Simulation summary

| formula | symmetry | method | harmonic mean of the directional hole effective masses [m₀] |
|---|---|---|---|
| Hg₂Mg₃Zn₃S₄Se₄ | P1, #1 | mBJ | 0.566 |